Computed values

[PET-OMat-S (machine-learned potential)] Bi6O3GeS5 (Cmme, #67), middle pair (remark: doubtful: it includes the strain energy of another functional's geometry): pair interaction energy (negative = attractive) = -0.056 eV
[r²SCAN+SOC] Pt4Ag5 (I4/mmm, #139), zinc-for-platinum substitution (Zn_Pt), 1 in 12 (remark: doubtful): substitution energy E_sub = -0.97 eV
[HSE06] In4GeS3 (Pmmn), (100) surface, 8.3 Å film: calculated band-gap energy = 0.00 eV
[r²SCAN+D3(BJ)] VSe2 (C2/m): density = 5.963 g/cm^3, avg. NN distance rNN = 2.418 Å, lattice parameter a = 13.23 Å, unit-cell parameter b = 3.325 Å, cell length c = 8.447 Å, conventional unit cell angle β = 110.0 °